Simulation summary

Co3V2Ti3 (No. 71) by MACE-MPA-0 (machine-learned potential) → atomic volume 13.3 Å3/atom
NiPbCl6 (R-3) by optB88-vdW → elastic constant C33 53.84 GPa, elastic constant C44 14.75 GPa, VRH Poisson's ratio 0.348, speed of sound (longitudinal, polycrystalline) 3.490 km/s, shear sound speed (polycrystalline) 1.685 km/s, Θ_D (elastic) 194.9 K
N (C2/m), at 0.5 GPa by r²SCAN+D3(BJ) (remark: doubtful) → hole effective mass m_h* harmonically averaged over directions 5.006 m₀
MgZr3N (Pm-3m) by vdW-DF-cx → ΔE_f -0.89 eV/atom
Fe2YLaCSi2 (No. 8), +1.2% uniaxial strain parallel to [010] by r2SCAN meta-GGA → lattice parameter a 10.74 angstrom, unit-cell edge length b 4.020 angstrom, cell length c 6.932 angstrom, volumetric mass density 5.827 g/cm³, average nearest-neighbor distance 2.175 angstrom, shortest C–neighbor distance in the first coordination shell 1.779 angstrom
Li2RhGa (F-43m), +2.4% biaxial strain in the (001) plane by rev-vdW-DF2 (remark: without LO-TO splitting) → highest optical phonon frequency at Γ 428 1/cm
Ir2PtPd (P4/mmm) by RPA@r²SCAN → ΔE_f 0.15 eV/atom
Tl2VF4 (No. 139), -1% (110) biaxial strain by r2SCAN meta-GGA → ε_⊥ (normal to the (110) plane) 1.110 %
InCo6Sb (No. 123) by DFT (PBEsol) → ΔE_f 0.16 eV/atom
PbFe7 (No. 139) by DFT (PBEsol) → atomic volume 12.4 Å3/atom
CdNi3 (No. 139), cell parameters taken from Ni3Zn by DFT (PBEsol) → total magnetic moment per atom 0.20 Bohr magnetons per atom
Ti3Ni3Si2Ge (P-6) by DFT-LDA → atomic volume 12.7 Å3/atom
HfSn2TiS8 (C2/m), +3.6% biaxial strain in the (001) plane by r²SCANh → calculated direct band gap 0.690 eV
Ni2Ti (No. 71) by MEAM (force field) (remark: doubtful: it relaxed to a cell whose proportions differ from the given one's by over 8%; without LO-TO splitting) → highest optical phonon frequency at Γ 277 1/cm
HoTeH (No. 187) by DFT-LDA (remark: not the ground state) → total magnetic moment per atom 1.31 Bohr magnetons per atom
Rb3ClBr2 (P-3m1), on the lattice of Cs3ClBr2 by DFT-LDA → elastic constant C33 17.34 GPa, elastic constant C44 8.39 GPa, VRH Poisson's ratio 0.203, speed of sound (longitudinal, polycrystalline) 2.496 km/s, shear sound speed (polycrystalline) 1.524 km/s, Θ_D (elastic) 145.1 K